Simulation summary

crystal & case & theory & remark & result \\
\hline
[Al(C$_5$H$_7$O$_2$)(H$_2$O)$_4$]²⁺(aq) & octahedral, singlet, ligand bound by 2 carbonyl O; ligand, in any protonation state: acetylacetonate & B3LYP-D4/C-PCM with no outer waters & - & highest harmonic vibrational frequency 3808 cm-1 \\
a-InGaZnO (In:Ga:Zn = 1:1:2) & H atom (neighbours In at 1.72 Å (which has 4 O); nearest O at 2.57 and 2.69 Å; H at 2.10 Å) at an O vacancy holding two H (charge +2; as one H on metal and a hydroxyl; the missing O was bonded to 2 In and 2 Zn; nearest metals In at 2.0 Å, Zn at 2.5 Å, In at 2.8 Å, Zn at 3.1 Å and Zn at 3.5 Å) & HSE06 on r2SCAN geometries & such values missed their lab check, which had only other elements; a learned potential made the glass & ²H quadrupole coupling constant C_Q 0.066 MHz; electric-field-gradient (EFG) asymmetry η 0.02 \\
a free-standing (001) film of 6 cation layers cut from brookite (Pbca) TiO2 & indexed on a 9.2 × 5.4 × 5.1 Å cell, with 1 NH3 taken up on each face per 50 Å² cell & one-shot HSE06 on r2SCAN+rVV10 orbitals and geometries & not checked against measurements; sensitive to the arrangement of H & shift in bulk-based ionization potential from the bare-slab value (averaged over both surfaces) -1.07 eV \\
clean Si(001)-2×1, with its top layer of Sb & neutral Sn atom on Si's site, 2.36 nm² cell & RPBE//r2SCAN+rVV10 & r2SCAN+rVV10 missed its lab check; includes a rearrangement of the surface & layer-9-to-layer-3 segregation energy, beneath-dimer-row position, negative values favour segregation 0.14 eV \\